With r2SCAN+rVV10, we obtain for SrTiO3 (perovskite) (biaxially strained (001) film, ε = -1%, space group I4cm, pseudo-cubic frame with a ≤ b) (remark: not checked against measurements; functionals disagree on how polar it is; omits the quantum motion that keeps real SrTiO3 non-polar) a mean Ti polar displacement ⟨ua⟩ of 0.000 angstrom, an average Ti polar off-centering along b of 0.000 angstrom and a c component of the average Ti polar displacement of 0.074 angstrom. Calculations on a C interstitial defect in silicon (Si) (charge q = 0, n_def = 1×10²⁰ cm⁻³) with r2SCAN + T-matrix and Boltzmann transport (remark: this method missed its lab check; rough, as its electronic state depends on the k-points; rough, as an atom is too loosely held to be harmonic) yield an average inverse relaxation time for phonon-defect scattering at 1 THz (force-constant change ΔK only) of 0.55 ns⁻¹, an average inverse relaxation time for phonon-defect scattering at 1.5 THz (force-constant change ΔK only) of 3.7 ns⁻¹, an average inverse relaxation time for phonon-defect scattering at 2 THz (force-constant change ΔK only) of 20 ns⁻¹, an average inverse relaxation time for phonon-defect scattering at 3 THz (force-constant change ΔK only) of 240 ns⁻¹, an average inverse relaxation time for phonon-defect scattering at 4 THz (force-constant change ΔK only) of 130 ns⁻¹ and an average inverse relaxation time for phonon-defect scattering at 6 THz (force-constant change ΔK only) of 86 ns⁻¹. Calculations on the reaction Hf(NMe2)4 → C8H23HfN4* + H* (by C-H scission; Hf(NMe2)4 = tetrakis(dimethylamido)hafnium) at a full inhibitor layer of (dimethylamino)trimethylsilane (bound by SiMe3(NMe2) → SiC5H14N* + ½ H2; 2.0 per nm²) on bare Co(0001) (1.47 nm² cell) with r2SCAN+rVV10 (remark: not checked against measurements; the inhibitors move aside, over an unknown barrier) yield a reaction energy before product desorption, relative to the separated reactants of -0.32 eV. Calculations on gaseous TiI3⁻ (triplet, anion of: titanium triiodide) with PBE0-D3(BJ)//ωB97X-D3(BJ) (remark: the singlet is spin-contaminated, so the true gap is probably about twice this) yield an E(singlet) − E(triplet) of 0.37 eV. With r2SCAN-D4//ωB97X-D3(BJ), we obtain for the gas-phase dissociative ionization e⁻ + SnH3(OiPr) → SnH3⁺ + OiPr + 2 e⁻ (remark: not checked against measurements) a 0 K thermochemical limit for the reaction of 10.85 eV. With LDA, we obtain for wurtzite GaN with Dy on 33.3% of the cation sites (stress-free, one quasi-random Ga32Dy16N48 cell) (remark: the same calculation in HSE06 missed its lab check; 4f levels left out) a calculated bandgap (counting any defect levels) of 1.96 eV. Calculations on gaseous TiF⁺ (triplet, cation of: titanium monofluoride) with ωB97X-D3(BJ) yield a Ti–F separation of 1.749 angstrom. Calculations on gaseous Al(tBu)2 (name: bis(tert-butyl)aluminium) with binary-encounter-Bethe (BEB) theory on Hartree-Fock orbitals with an ωB97M-V threshold (remark: not checked against measurements) yield a total electron-impact ionization cross section at 8 eV of 0.466 Å², a total electron-impact ionization cross section at 10 eV of 1.13 Å², a total electron-impact ionization cross section at 12 eV of 1.92 Å², a total electron-impact ionization cross section at 15 eV of 4.15 Å², a total electron-impact ionization cross section at 20 eV of 9.67 Å² and a total electron-impact ionization cross section at 30 eV of 17.7 Å².